Compound  System  Functional  Change in volume [%]
2H-stannic sulfide  pressure: 3 GPa  PBE+D3(BJ)  -7.227